Relaxed structures from a DFT study of Ag at the coincidence interface of Ir(111) with Ti-terminated TiN(111)

They can include metastable forms and reference structures, such as a clean host or a free molecule. Learned potentials proposed many of the starting structures, and made any amorphous part.

A slab (AgIr96N39Ti52, net moment 7.5 μB), relaxed in r2SCAN with the first 42 atoms held:
188
Lattice="10.8748 0 0 -5.4374 9.4178 0 0 0 33.45" pbc="T T F"
N 9.21 0.513 12.511
N 1.273 1.18 12.511
N 4.221 1.892 12.548
N 7.12 2.71 12.548
N -0.82 3.412 12.482
N 2.065 4.091 12.491
N 4.962 4.812 12.548
N -2.931 5.579 12.491
N -0.003 6.277 12.458
N 2.887 7.002 12.482
N 5.82 7.72 12.511
N -2.076 8.417 12.482
N 0.857 9.162 12.491
Ti 2.953 0.66 13.664
Ti 5.983 1.402 13.664
Ti 8.821 2.228 13.664
Ti 0.802 2.857 13.676
Ti 3.657 3.531 13.664
Ti 6.663 4.481 13.664
Ti -1.256 5.127 13.667
Ti 1.619 5.767 13.667
Ti 4.529 6.525 13.664
Ti -3.367 7.29 13.676
Ti -0.372 7.937 13.667
Ti 2.556 8.684 13.676
Ti 5.435 9.417 13.651
Ir -0.034 1.551 15.805
Ir -1.351 3.859 15.848
Ir -0.003 6.277 15.814
Ir 2.764 6.319 15.848
Ir 4.106 8.614 15.805
Ir -4.081 8.667 15.805
Ir -1.423 8.653 15.848
Ir 8.103 1.493 15.865
Ir 2.675 1.649 15.865
Ir 1.406 3.979 15.853
Ir -2.698 6.206 15.853
Ir 5.525 6.271 15.865
Ir 1.283 8.647 15.853
Ir 5.364 1.596 15.988
Ir 6.804 3.847 15.988
Ir 4.135 3.97 15.988
Ag 5.438 3.136 4.397
Ti 2.924 0.725 6.493
Ti 5.854 1.444 6.527
Ti 8.779 2.17 6.493
Ti 0.84 2.9 6.499
Ti 3.758 3.621 6.526
Ti 6.69 4.348 6.527
Ti -1.264 5.07 6.501
Ti 1.672 5.789 6.501
Ti 4.599 6.519 6.493
Ti -3.35 7.235 6.5
Ti -0.419 7.973 6.501
Ti 2.5 8.696 6.5
Ti 5.434 9.416 6.495
N 4.595 0.237 7.614
N 7.531 0.967 7.615
N -0.423 1.692 7.603
N 2.506 2.408 7.614
N 5.434 3.138 7.64
N 8.366 3.861 7.614
N 0.414 4.586 7.609
N 3.342 5.314 7.614
N 6.266 6.039 7.615
N -1.676 6.762 7.609
N 1.254 7.483 7.609
N 4.178 8.206 7.603
N -3.764 8.933 7.604
Ti 9.197 0.484 8.813
Ti 1.255 1.206 8.813
Ti 4.179 1.924 8.836
Ti 7.114 2.658 8.836
Ti -0.845 3.381 8.815
Ti 2.085 4.099 8.822
Ti 5.011 4.832 8.836
Ti -2.933 5.558 8.823
Ti -0.003 6.277 8.81
Ti 2.926 6.996 8.815
Ti 5.851 7.723 8.813
Ti -2.09 8.454 8.815
Ti 0.84 9.174 8.823
N 2.927 0.714 10.066
N 5.856 1.451 10.077
N 8.787 2.178 10.066
N 0.84 2.891 10.059
N 3.763 3.615 10.077
N 6.684 4.347 10.077
N -1.258 5.069 10.054
N 1.67 5.794 10.054
N 4.589 6.521 10.066
N -3.357 7.24 10.059
N -0.421 7.968 10.054
N 2.507 8.7 10.059
N 5.435 9.416 10.061
Ti 4.614 0.233 11.319
Ti 7.543 0.977 11.313
Ti -0.409 1.695 11.294
Ti 2.509 2.392 11.313
Ti 8.36 3.879 11.319
Ti 0.422 4.585 11.309
Ti 3.329 5.301 11.319
Ti 6.251 6.043 11.313
Ti -1.68 6.754 11.309
Ti 1.25 7.491 11.308
Ti 4.168 8.216 11.294
Ti -3.768 8.919 11.294
Ti 5.434 3.138 11.353
Ir 1.344 0.803 18.115
Ir 9.502 0.763 18.115
Ir 0.006 3.152 18.119
Ir -1.343 5.479 18.135
Ir 1.357 5.517 18.135
Ir -2.714 7.833 18.119
Ir -0.025 7.837 18.136
Ir 2.698 7.848 18.119
Ir 5.457 7.848 18.115
Ir 4.032 0.782 18.155
Ir 6.756 0.759 18.152
Ir 5.434 3.138 18.193
Ir 8.175 3.102 18.156
Ir 2.713 3.184 18.151
Ir 4.094 5.53 18.155
Ir 6.833 5.472 18.151
Ir 8.151 0 20.343
Ir -1.35 2.341 20.345
Ir 1.359 2.354 20.343
Ir 0.007 4.705 20.344
Ir -1.37 7.055 20.344
Ir 1.354 7.072 20.345
Ir 4.079 7.079 20.345
Ir 6.794 7.06 20.343
Ir -2.738 9.412 20.345
Ir 5.435 9.416 20.334
Ir 6.796 2.344 20.364
Ir 4.067 2.356 20.364
Ir -2.709 4.693 20.354
Ir 2.723 4.726 20.354
Ir 5.442 4.714 20.364
Ir -0.022 9.413 20.354
Ir -0.002 1.566 22.577
Ir 2.712 1.565 22.578
Ir 5.434 1.565 22.578
Ir 8.158 1.566 22.578
Ir -1.36 3.92 22.571
Ir 1.356 3.922 22.57
Ir 4.073 3.924 22.578
Ir 6.796 3.923 22.578
Ir -2.722 6.277 22.57
Ir -0.003 6.277 22.564
Ir 2.716 6.28 22.571
Ir 5.434 6.282 22.578
Ir -4.084 8.632 22.577
Ir -1.366 8.63 22.571
Ir 1.357 8.632 22.57
Ir 4.077 8.634 22.577
Ir 1.356 0.782 24.786
Ir 4.074 0.782 24.783
Ir 6.794 0.782 24.783
Ir 9.514 0.783 24.787
Ir -0.001 3.138 24.782
Ir 2.715 3.138 24.782
Ir 5.435 3.138 24.784
Ir 8.156 3.137 24.783
Ir -1.36 5.491 24.78
Ir 1.356 5.494 24.779
Ir 4.075 5.495 24.783
Ir 6.795 5.492 24.782
Ir -2.722 7.845 24.782
Ir -0.005 7.845 24.779
Ir 2.714 7.848 24.783
Ir 5.434 7.847 24.787
Ir 8.153 0 26.956
Ir 1.36 2.352 26.956
Ir 4.076 2.352 26.954
Ir 6.795 2.353 26.954
Ir 9.515 2.353 26.956
Ir 0 4.707 26.952
Ir 2.717 4.708 26.953
Ir 5.435 4.707 26.954
Ir 8.155 4.706 26.953
Ir -1.362 7.06 26.952
Ir 1.357 7.063 26.952
Ir 4.075 7.063 26.956
Ir 6.793 7.06 26.956
Ir -2.721 9.415 26.956
Ir -0.004 9.416 26.953
Ir 5.435 9.416 26.958

A slab (AgIr95N39Ti52, net moment 8.3 μB), relaxed in r2SCAN with the first 42 atoms held:
187
Lattice="10.8748 0 0 -5.4374 9.4178 0 0 0 33.45" pbc="T T F"
N 9.21 0.513 12.511
N 1.273 1.18 12.511
N 4.221 1.892 12.548
N 7.12 2.71 12.548
N -0.82 3.412 12.482
N 2.065 4.091 12.491
N 4.962 4.812 12.548
N -2.931 5.579 12.491
N -0.003 6.277 12.458
N 2.887 7.002 12.482
N 5.82 7.72 12.511
N -2.076 8.417 12.482
N 0.857 9.162 12.491
Ti 2.953 0.66 13.664
Ti 5.983 1.402 13.664
Ti 8.821 2.228 13.664
Ti 0.802 2.857 13.676
Ti 3.657 3.531 13.664
Ti 6.663 4.481 13.664
Ti -1.256 5.127 13.667
Ti 1.619 5.767 13.667
Ti 4.529 6.525 13.664
Ti -3.367 7.29 13.676
Ti -0.372 7.937 13.667
Ti 2.556 8.684 13.676
Ti 5.435 9.417 13.651
Ir -0.034 1.551 15.805
Ir -1.351 3.859 15.848
Ir -0.003 6.277 15.814
Ir 2.764 6.319 15.848
Ir 4.106 8.614 15.805
Ir -4.081 8.667 15.805
Ir -1.423 8.653 15.848
Ir 8.103 1.493 15.865
Ir 2.675 1.649 15.865
Ir 1.406 3.979 15.853
Ir -2.698 6.206 15.853
Ir 5.525 6.271 15.865
Ir 1.283 8.647 15.853
Ir 5.364 1.596 15.988
Ir 6.804 3.847 15.988
Ir 4.135 3.97 15.988
Ti 2.924 0.725 6.503
Ti 5.852 1.449 6.509
Ti 8.779 2.172 6.503
Ti 0.834 2.896 6.502
Ti 3.762 3.62 6.509
Ti 6.687 4.344 6.508
Ti -1.259 5.067 6.503
Ti 1.672 5.795 6.503
Ti 4.598 6.518 6.503
Ti -3.351 7.243 6.502
Ti -0.423 7.97 6.503
Ti 2.506 8.693 6.502
Ti 5.434 9.417 6.5
N 4.599 0.241 7.615
N 7.526 0.969 7.614
N -0.419 1.69 7.61
N 2.51 2.411 7.614
N 5.434 3.138 7.619
N 8.36 3.863 7.615
N 0.416 4.585 7.61
N 3.343 5.31 7.615
N 6.267 6.034 7.614
N -1.678 6.76 7.61
N 1.252 7.486 7.61
N 4.178 8.21 7.61
N -3.768 8.931 7.61
Ti 9.199 0.485 8.817
Ti 1.255 1.204 8.817
Ti 4.185 1.93 8.829
Ti 7.106 2.66 8.829
Ti -0.842 3.381 8.82
Ti 2.087 4.098 8.818
Ti 5.013 4.825 8.829
Ti -2.935 5.556 8.818
Ti -0.003 6.277 8.812
Ti 2.925 6.998 8.82
Ti 5.85 7.725 8.817
Ti -2.091 8.452 8.82
Ti 0.839 9.177 8.818
N 2.929 0.716 10.066
N 5.856 1.452 10.076
N 8.784 2.179 10.066
N 0.841 2.892 10.06
N 3.763 3.615 10.076
N 6.683 4.346 10.075
N -1.259 5.07 10.054
N 1.67 5.793 10.054
N 4.59 6.518 10.066
N -3.356 7.239 10.06
N -0.421 7.968 10.054
N 2.506 8.7 10.06
N 5.434 9.416 10.063
Ti 4.613 0.233 11.319
Ti 7.543 0.978 11.312
Ti -0.409 1.695 11.296
Ti 2.509 2.392 11.312
Ti 8.36 3.878 11.319
Ti 0.423 4.585 11.309
Ti 3.329 5.301 11.319
Ti 6.251 6.043 11.312
Ti -1.68 6.753 11.309
Ti 1.249 7.491 11.309
Ti 4.168 8.217 11.297
Ti -3.768 8.919 11.296
Ti 5.434 3.138 11.352
Ir 1.344 0.803 18.113
Ir 6.756 0.759 18.149
Ir 9.502 0.763 18.113
Ir 0.006 3.152 18.12
Ir -1.342 5.48 18.135
Ir 1.357 5.517 18.146
Ir 6.834 5.471 18.149
Ir -2.714 7.832 18.117
Ir -0.025 7.836 18.136
Ir 2.699 7.847 18.118
Ir 5.457 7.848 18.114
Ir 4.033 0.783 18.153
Ir 5.435 3.137 18.191
Ir 8.175 3.102 18.154
Ir 2.712 3.183 18.151
Ir 4.093 5.53 18.156
Ir 8.151 0.002 20.339
Ir -1.352 2.34 20.341
Ir 1.359 2.352 20.34
Ir 8.164 4.691 20.349
Ir -1.371 7.055 20.342
Ir 4.081 7.079 20.343
Ir 6.794 7.059 20.34
Ir -2.738 9.412 20.342
Ir -0.022 9.415 20.35
Ir 5.435 9.416 20.331
Ir 6.796 2.344 20.367
Ir 4.069 2.355 20.36
Ir 0.003 4.701 20.355
Ir 2.728 4.722 20.364
Ir 5.444 4.712 20.36
Ir 1.354 7.077 20.355
Ir -0.005 1.565 22.574
Ir 2.715 1.565 22.576
Ir 5.437 1.567 22.581
Ir 8.155 1.567 22.58
Ir -1.357 3.922 22.565
Ir 1.356 3.916 22.572
Ir 4.071 3.926 22.573
Ir 6.796 3.919 22.58
Ir -2.723 6.274 22.567
Ir -0.007 6.279 22.566
Ir 2.721 6.283 22.573
Ir 5.437 6.279 22.575
Ir -4.083 8.632 22.573
Ir -1.363 8.633 22.568
Ir 1.358 8.629 22.566
Ir 4.076 8.636 22.574
Ir 1.357 0.781 24.776
Ir 4.092 0.791 24.791
Ir 6.795 0.802 24.803
Ir 9.499 0.792 24.795
Ir -0.006 3.141 24.771
Ir 2.722 3.142 24.771
Ir 5.452 3.128 24.804
Ir 8.14 3.127 24.802
Ir -1.359 5.483 24.767
Ir 1.356 5.494 24.773
Ir 4.075 5.487 24.771
Ir 6.796 5.473 24.791
Ir -2.722 7.843 24.771
Ir 0.001 7.848 24.767
Ir 5.436 7.849 24.777
Ir 2.707 7.852 24.771
Ir -1.304 2.345 26.948
Ir 4.019 2.345 26.947
Ir 1.36 2.355 26.948
Ir -0.009 4.702 26.943
Ir 2.725 4.704 26.943
Ir -2.699 4.757 26.946
Ir 5.413 4.761 26.947
Ir -1.36 7.058 26.944
Ir 1.357 7.072 26.943
Ir 4.072 7.061 26.947
Ir -0.037 9.372 26.945
Ir 2.751 9.372 26.949
Ir 6.794 7.059 26.951
Ir -2.719 9.416 26.951
Ir 5.436 9.415 26.954
Ag 6.794 2.353 27.466

A slab (AgIr95N39Ti52, net moment 8.3 μB), relaxed in r2SCAN with the first 42 atoms held:
187
Lattice="10.8748 0 0 -5.4374 9.4178 0 0 0 33.45" pbc="T T F"
N 9.21 0.513 12.511
N 1.273 1.18 12.511
N 4.221 1.892 12.548
N 7.12 2.71 12.548
N -0.82 3.412 12.482
N 2.065 4.091 12.491
N 4.962 4.812 12.548
N -2.931 5.579 12.491
N -0.003 6.277 12.458
N 2.887 7.002 12.482
N 5.82 7.72 12.511
N -2.076 8.417 12.482
N 0.857 9.162 12.491
Ti 2.953 0.66 13.664
Ti 5.983 1.402 13.664
Ti 8.821 2.228 13.664
Ti 0.802 2.857 13.676
Ti 3.657 3.531 13.664
Ti 6.663 4.481 13.664
Ti -1.256 5.127 13.667
Ti 1.619 5.767 13.667
Ti 4.529 6.525 13.664
Ti -3.367 7.29 13.676
Ti -0.372 7.937 13.667
Ti 2.556 8.684 13.676
Ti 5.435 9.417 13.651
Ir -0.034 1.551 15.805
Ir -1.351 3.859 15.848
Ir -0.003 6.277 15.814
Ir 2.764 6.319 15.848
Ir 4.106 8.614 15.805
Ir -4.081 8.667 15.805
Ir -1.423 8.653 15.848
Ir 8.103 1.493 15.865
Ir 2.675 1.649 15.865
Ir 1.406 3.979 15.853
Ir -2.698 6.206 15.853
Ir 5.525 6.271 15.865
Ir 1.283 8.647 15.853
Ir 5.364 1.596 15.988
Ir 6.804 3.847 15.988
Ir 4.135 3.97 15.988
Ti 2.924 0.724 6.503
Ti 5.852 1.449 6.509
Ti 8.779 2.172 6.503
Ti 0.834 2.896 6.502
Ti 3.762 3.62 6.509
Ti 6.687 4.344 6.509
Ti -1.259 5.067 6.503
Ti 1.672 5.795 6.503
Ti 4.598 6.518 6.503
Ti -3.351 7.243 6.502
Ti -0.423 7.969 6.503
Ti 2.506 8.693 6.502
Ti 5.434 9.417 6.5
N 4.599 0.241 7.615
N 7.526 0.969 7.615
N -0.419 1.69 7.61
N 2.51 2.411 7.614
N 5.434 3.138 7.619
N 8.36 3.863 7.615
N 0.416 4.585 7.61
N 3.343 5.31 7.615
N 6.267 6.034 7.615
N -1.678 6.76 7.61
N 1.252 7.486 7.61
N 4.178 8.21 7.61
N -3.768 8.931 7.61
Ti 9.199 0.485 8.817
Ti 1.255 1.204 8.817
Ti 4.185 1.93 8.829
Ti 7.106 2.66 8.829
Ti -0.842 3.381 8.82
Ti 2.087 4.098 8.818
Ti 5.013 4.824 8.829
Ti -2.935 5.556 8.818
Ti -0.003 6.277 8.812
Ti 2.925 6.998 8.819
Ti 5.85 7.725 8.817
Ti -2.091 8.452 8.82
Ti 0.839 9.177 8.818
N 2.929 0.716 10.066
N 5.856 1.452 10.076
N 8.784 2.179 10.066
N 0.841 2.892 10.06
N 3.763 3.615 10.076
N 6.683 4.346 10.075
N -1.259 5.07 10.054
N 1.67 5.793 10.054
N 4.59 6.518 10.066
N -3.356 7.239 10.06
N -0.421 7.968 10.054
N 2.507 8.7 10.06
N 5.434 9.416 10.063
Ti 4.613 0.233 11.319
Ti 7.543 0.977 11.312
Ti -0.409 1.695 11.296
Ti 2.509 2.392 11.312
Ti 8.36 3.879 11.319
Ti 0.423 4.585 11.309
Ti 3.33 5.302 11.319
Ti 6.251 6.043 11.312
Ti -1.68 6.753 11.31
Ti 1.249 7.491 11.309
Ti 4.168 8.217 11.297
Ti -3.768 8.919 11.296
Ti 5.434 3.137 11.352
Ir 1.346 0.805 18.116
Ir 9.502 0.769 18.121
Ir 0.007 3.153 18.116
Ir -1.343 5.479 18.137
Ir 1.357 5.517 18.132
Ir 6.833 5.472 18.149
Ir -2.714 7.833 18.116
Ir -0.026 7.838 18.133
Ir 2.695 7.847 18.123
Ir 5.461 7.846 18.12
Ir 4.033 0.783 18.155
Ir 6.753 0.761 18.152
Ir 5.434 3.139 18.193
Ir 8.176 3.102 18.153
Ir 2.713 3.184 18.151
Ir 4.094 5.527 18.156
Ir 8.152 0 20.34
Ir -1.349 2.338 20.343
Ir 1.361 2.354 20.344
Ir 0.008 4.705 20.346
Ir -1.369 7.055 20.345
Ir 1.358 7.075 20.343
Ir 4.079 7.081 20.342
Ir 6.792 7.063 20.341
Ir -2.737 9.414 20.346
Ir 5.434 9.416 20.33
Ir 6.794 2.344 20.365
Ir 4.068 2.357 20.365
Ir -2.709 4.693 20.354
Ir 2.724 4.724 20.354
Ir 5.441 4.713 20.365
Ir -0.023 9.416 20.355
Ir -1.358 3.886 22.536
Ir -2.75 6.294 22.537
Ir 0.027 6.294 22.53
Ir 0.001 1.564 22.579
Ir 2.714 1.567 22.578
Ir 5.433 1.567 22.578
Ir 8.156 1.563 22.58
Ir 1.345 3.928 22.58
Ir 4.074 3.923 22.578
Ir 6.809 3.93 22.586
Ir 2.72 6.28 22.573
Ir 5.432 6.281 22.58
Ir -4.084 8.636 22.579
Ir -1.365 8.618 22.58
Ir 1.358 8.635 22.572
Ir 4.077 8.634 22.575
Ag -1.359 5.491 24.742
Ir 1.36 0.784 24.792
Ir 4.075 0.785 24.789
Ir 6.791 0.785 24.787
Ir 9.515 0.776 24.785
Ir 0.018 3.103 24.799
Ir 2.718 3.137 24.788
Ir 5.433 3.138 24.79
Ir 8.138 3.101 24.798
Ir 1.397 5.497 24.795
Ir 4.076 5.492 24.788
Ir 6.757 5.495 24.798
Ir -2.742 7.878 24.798
Ir 0.018 7.88 24.796
Ir 2.721 7.852 24.782
Ir 5.429 7.852 24.784
Ir 5.437 0 26.966
Ir 8.158 -0.001 26.963
Ir -1.36 2.365 26.955
Ir 1.359 2.351 26.969
Ir 4.076 2.353 26.966
Ir 6.796 2.35 26.967
Ir 0.018 4.697 26.975
Ir 2.719 4.711 26.965
Ir 5.434 4.711 26.969
Ir 8.137 4.696 26.974
Ir -4.072 7.055 26.956
Ir -1.361 7.082 26.974
Ir 1.348 7.058 26.951
Ir 4.077 7.068 26.962
Ir -2.724 9.415 26.969
Ir 5.432 9.414 26.965
